Calculated properties

According to PET-OMAD-S (machine-learned potential), the molybdenum indium telluride Mo₃InTe₃ (space group No. 176) has a formation energy of -0.2 eV per atom. According to r2SCAN, Ge_P (site 3 of 3) in Nb₃TaAsP₃ (space group No. 8) (1 in every 9 substituted) has a substitution energy of 1.9 eV. According to PBE0@PBE, Cd₂SSe (space group No. 156) has a calculated smallest direct gap of 2.359 eV. According to r2SCAN, LiNaSiH₆ (space group No. 216) has a lattice constant a of 6.976 Å, a density of 1.253 g/cm³, a mean distance to the nearest neighbour of 1.722 Å and a shortest distance between two atoms of 1.590 Å. According to optB88-vdW, a two-dimensional (2D) nanosheet of SnTaSe₂S₂ (space group No. 6) (1L) (remark: doubtful: it includes the strain energy of another functional's geometry) has a formation energy of -0.6 eV per atom. At the r2SCAN level, Ga_Ge in SnGeSiN₄ (space group No. 74) (1 in every 4 substituted) shows a net spin moment of the cell of 0.966 μB and a largest spin moment on one atom of 0.106 μB. At the PET-OMAD-S (machine-learned potential) level, the (010) facet of Pt₃Au₂Ag intermetallic (space group No. 38) (thickness t = 6.9 Å) shows a surface energy of 1.6 J/m². At the LDA level, the (100) facet of Ru₃Rh₄ intermetallic (space group No. 12) (thickness t = 4.5 Å) (remark: doubtful: it includes the strain energy of another functional's geometry) shows a surface energy of 3.3 J/m².